Crystal	System	Method	Remark	Reaction energy for passivation exchanging atoms with gas-phase O₂, Fermi level at mid-gap of monolayer MoS₂, exothermic negative [eV]	Passivation reaction energy (negative if exothermic) from H2O, releasing H2 (Fermi level at mid-gap of monolayer MoS2) [eV]
V_S–O pair near the amorphous HfO₂/1L MoS₂ heterointerface	d = 1.5 Å from interface 1 into ML MoS₂	HSE06+D3(BJ)	one site in one model; not checked against measurements	-4.14	-1.53